DFT results

At the HSE06 + spin-orbit coupling level, delta-tungsten monocarbide shows a undoped conductivity over relaxation time (300 K) of 120 ×10¹⁸ per Ω m s, a undoped conductivity over relaxation time (600 K) of 130 ×10¹⁸ per Ω m s and a undoped conductivity over relaxation time (900 K) of 130 ×10¹⁸ per Ω m s.

At the r2SCAN + spin-orbit coupling level, In2AlN3 (Cmc21) shows a undoped conductivity over relaxation time (a, 900 K) of 0.0022 ×10¹⁸ per Ω m s, a undoped conductivity over relaxation time (b, 900 K) of 0.0022 ×10¹⁸ per Ω m s and a undoped conductivity over relaxation time (c, 900 K) of 0.0021 ×10¹⁸ per Ω m s.